Calculated properties

Task: estimate the r2SCAN+rVV10 result for a loss peak (mostly the antisymmetric deformation of CH3 bonded to Si) in the infrared difference spectrum (after less before, reacting groups only, field normal to the surface, 20 cm-1 line width) of the step O-SiMe3* + ZrCl4 → O-ZrCl3* + SiMe3Cl (earlier: SiMe3(NMe2) binds at O-H and loses NMe2 as HNMe2) on alpha-cristobalite SiO2 (101) surface carrying 4.9 × 10¹⁴ single silanols/cm² (1.6 nm² per periodic cell) (remark: not checked against measurements; the product may have lower forms).
Answer: equivalent single-line IR intensity of the bleach (peak-height basis, per cell) 7.2 km/mol